First-principles data

Compound  Symmetry  Case  Theory  Remark  Result
HfZr<sub>5</sub>Sn<sub>2</sub>Ge  Amm2, #38  -  r2SCAN meta-GGA  -  formation energy -0.66 eV per atom
BaSrTa<sub>2</sub>O<sub>7</sub>  Immm, #71  substitutional N on the O site (site 4 of 5), substitution level 1/28  HSE06 hybrid DFT  doubtful: it includes the strain energy of another functional's geometry  substitutional energy 5.21 eV
BaPd<sub>2</sub>Ge  P6<sub>3</sub>/mmc, #194  (11-20) face, film thickness 4.4 Å  r2SCAN meta-GGA  doubtful  electron work function 3.32 eV
In<sub>3</sub>AlSb<sub>3</sub>As  Pm, #6  -  GGA-PBEsol  -  cell volume per atom 31.6 Å³/atom
AgCuSb  P4/nmm, #129  -  mBEEF  -  DOS within ~0.4 eV of E<sub>F</sub> 0.304 states/eV per atom
Ta<sub>4</sub>AlS<sub>8</sub>  I-4m2, #119  neutral S monovacancy (3-fold site), 26 atoms per supercell  r2SCAN+SOC  -  DOS within ~0.4 eV of E<sub>F</sub> 0.318 states/eV per atom
tetragonal barium tungstate  -  substitutional Ce on the Ba site, substitution level 1/4  PBEsol+U  doubtful: the moment doesn't fit the electron count, so bands are partly filled on this k-mesh  total spin moment m<sub>s</sub> of the cell 1.62 Bohr magnetons; largest local spin magnetic moment μ<sub>spin</sub> 0.965 Bohr magnetons
ZrPtSe4  C2/m  sheet, 2 layers  r2SCAN+D3(BJ)  -  electron affinity χ 4.81 eV
ScAgTe<sub>2</sub>  P-3m1, #164  substitutional Se on the Te site, x_Se = 12.5%  M05  -  theoretical width of the largest electronic gap close to E<sub>F</sub> 1.625 eV; theoretical HOMO-LUMO gap 1.625 eV
IrRhNi2Al4  P4/mmm  -  DFT-LDA  -  DOS within ~0.2 eV of E<sub>F</sub> 0.404 states/eV per atom
AgCu3  P4/nmm  (100) surface, 4.1 Å film  SG4  -  electron work function 4.17 eV
AlPSe<sub>3</sub>  R3, #146  ultrathin sheet, 4L  r2SCAN+D3(BJ)  -  energy of cleavage 0.36 J m-2
Zr<sub>4</sub>CuSe<sub>4</sub>S<sub>4</sub>  F-43m, #216  (001) face, film thickness 5.2 Å  HSE06 hybrid DFT  doubtful: it includes the strain energy of another functional's geometry  surface energy γ 0.47 J m-2
Hf2S3Te  -  neutral Hf vacancy (4-fold site) in a sheet, 36-atom cell, from the pure elements  r2SCAN+SOC  doubtful: it includes the strain energy of another functional's geometry  energy of formation 6.37 eV
SnSi7C8  C2  neutral C interstitial, 48-atom cell  GGA-PBEsol  -  theoretical width of the largest electronic gap close to E<sub>F</sub> 0.498 eV; theoretical HOMO-LUMO gap 0.105 eV
In2TiO3  Pnma  (100) surface, 17.9 Å film  GGA-PBEsol  -  surface energy γ 0.35 J m-2
Ta<sub>2</sub>VW<sub>3</sub>  P4/mmm, #123  (110) face, film thickness 8.9 Å  r2SCAN meta-GGA  -  mean NN distance 2.662 angstrom; slab thickness between the outermost nuclei 6.746 angstrom; min. internuclear distance 2.551 angstrom
Hf3Co4Si4  Immm  neutral Co-on-Hf antisite (6-fold site), 33-atom cell  HSE06 hybrid DFT  -  DOS within ~0.4 eV of E<sub>F</sub> 0.268 states/eV per atom; electron spin polarization in an energy window around E<sub>F</sub> 4.39 %; total spin moment m<sub>s</sub> of the cell 13.11 Bohr magnetons; largest local spin magnetic moment μ<sub>spin</sub> 1.795 Bohr magnetons
Yb<sub>7</sub>Au<sub>3</sub>  P6<sub>3</sub>mc, #186  substitutional Zr on the Yb site (site 1 of 3), substitution level 1/28  MACE-MPA-0 (machine-learned potential)  -  substitutional energy 1.42 eV
Sc<sub>6</sub>Sn<sub>2</sub>O  P-3m1, #164  neutral Sn antisite on the Sc site, 27 atoms per supercell  r2SCAN meta-GGA  -  max. displacement of host atoms 0.257 angstrom
CuSiAsS  R3m, #160  (11-20) face, film thickness 7.5 Å  DFT-LDA  -  ionisation energy 5.43 eV
antimony oxysulfide  Cmc2<sub>1</sub>, #36  -  WC  doubtful: it relaxed to a cell whose proportions differ from the given one's by over 8%  minimum optical phonon frequency ω<sub>min</sub> at the Γ point (imaginary modes negative) 50.46 1/cm
FeRh<sub>4</sub>Co  Pmmm, #47  neutral Fe antisite on the Rh site (next to 4 Fe and 8 Rh), 48 atoms per supercell  r2SCAN meta-GGA  -  DOS within ~0.4 eV of E<sub>F</sub> 1.066 states/eV per atom; electron spin polarization in an energy window around E<sub>F</sub> -2.71 %; total spin moment m<sub>s</sub> of the cell 9.59 Bohr magnetons; largest local spin magnetic moment μ<sub>spin</sub> 3.261 Bohr magnetons
La2Zn3Al6  P-62m  -  HSE06 hybrid DFT  -  theoretical electronic band gap 0.00 eV
CsKPdH<sub>4</sub>  I-4m2, #119  substitutional Ba on the Cs site, substitution level 1/4  rVV10  doubtful  total spin moment m<sub>s</sub> of the cell 0.000 Bohr magnetons; largest local spin magnetic moment μ<sub>spin</sub> 0.000 Bohr magnetons
In3Se2S2  R3m  P substituting for S (site 1 of 2), 1 in 8  r2SCAN+D3(BJ)-ATM+SOC  doubtful: it includes the strain energy of another functional's geometry  substitutional energy 0.47 eV
delafossite PtCoO<sub>2</sub>  -  substitutional Cl on the O site, substitution level 1/14  GGA-PBEsol  -  substitutional energy 3.52 eV
Sr<sub>2</sub>PdGa<sub>10</sub>  I4/mmm, #139  substitutional Na on the Sr site, substitution level 1/4  HSE06 hybrid DFT  -  DOS within ~0.4 eV of E<sub>F</sub> 0.239 states/eV per atom
Pt5Pd2Zn  C2/m  neutral Pt vacancy (next to 4 Pd, 6 Pt and 2 Zn), 32-atom cell, from the pure elements  HSE06 hybrid DFT  doubtful: it includes the strain energy of another functional's geometry  energy of formation 1.67 eV
Au2Cu8Si  C2/m  -  r2SCAN meta-GGA  -  DOS within ~0.4 eV of E<sub>F</sub> 0.294 states/eV per atom
D019 MoCo<sub>3</sub>  -  substitutional Au on the Mo site, substitution level 1/6  HSE06 hybrid DFT  -  DOS within ~0.4 eV of E<sub>F</sub> 0.451 states/eV per atom; electron spin polarization in an energy window around E<sub>F</sub> 4.29 %; total spin moment m<sub>s</sub> of the cell 35.68 Bohr magnetons; largest local spin magnetic moment μ<sub>spin</sub> 2.156 Bohr magnetons
CrCdO<sub>6</sub>I  P312, #149  neutral Cr interstitial, 27 atoms per supercell  MVS  not the ground state  total spin moment m<sub>s</sub> of the cell 8.996 Bohr magnetons; largest local spin magnetic moment μ<sub>spin</sub> 2.793 Bohr magnetons